Calculated properties

Formula  System  Functional  Remark  Result
Sn0.76Zn0.13Ge0.11O1.87 glass  -  r2SCAN+rVV10  a learned potential made the glass; this method failed its lab check; its conductivities tend to be low  Allen-Feldman thermal conductivity at 100 K 0.430 W/(m·K); Allen-Feldman thermal conductivity at 150 K 0.575 W/(m·K); Allen-Feldman thermal conductivity at 200 K 0.675 W/(m·K); Allen-Feldman thermal conductivity at 250 K 0.746 W/(m·K); Allen-Feldman thermal conductivity at 400 K 0.857 W/(m·K); Allen-Feldman thermal conductivity at 500 K 0.891 W/(m·K)
amorphous Zr2Al2O7  Ag on Al's site, mean over sites  DFT-HSE06  this method missed its lab check; a learned potential made the glass  ε_vert(+1→0) − E_VBM 2.64 eV; vertical defect level below Ec, charge state +1 to 0 2.68 eV; ε_vert(0→-1) − E_VBM 3.35 eV; vertical defect level below Ec, charge state 0 to -1 1.87 eV; ε_vert(-1→0) − E_VBM 0.61 eV; vertical defect level below Ec, charge state -1 to 0 4.61 eV
Ge0.49Te0.33Se0.18 glass  -  r2SCAN+rVV10  a learned potential made the glass  mass density ρm 5.27 g/cm^3
Sn0.57In0.2Si0.14Zn0.09O1.81 glass  -  r2SCAN+rVV10  a learned potential made the glass  mass density ρm 5.94 g/cm^3
Al–N glass (50 at.% Al and 50 at.% N)  Zn on the Al site  DFT-HSE06  this method failed its lab check in oxides; a learned potential made the glass; the carrier often lies away from the defect  CTL standard deviation across sites, (0/-1), relative to E_VBM 0.18 eV
amorphous Al44Nb29Hf27 oxide  -  r2SCAN+rVV10  a learned potential made the glass; this method failed its lab check; its conductivities tend to be low  Allen-Feldman thermal conductivity at 100 K 0.386 W/(m·K); Allen-Feldman thermal conductivity at 150 K 0.563 W/(m·K); Allen-Feldman thermal conductivity at 200 K 0.700 W/(m·K); Allen-Feldman thermal conductivity at 250 K 0.803 W/(m·K); Allen-Feldman thermal conductivity at 400 K 0.979 W/(m·K); Allen-Feldman thermal conductivity at 500 K 1.04 W/(m·K)
aluminum silicon oxynitride glass (Si/(Al+Si) = 0.35, N/(N+O) = 0.18)  -  r2SCAN+rVV10  a learned potential made the glass  harmonic cV at 500 K 0.997 kJ/(kg K); harmonic cV at 600 K 1.06 kJ/(kg K)
Ag0.15Ge0.09Te0.56S0.2 glass  -  r2SCAN+rVV10  a learned potential made the glass  harmonic cV at 500 K 0.244 kJ/(kg K); harmonic cV at 600 K 0.245 kJ/(kg K)